Ni6CuSb (P-6m2) by r2SCAN => B0 191 GPa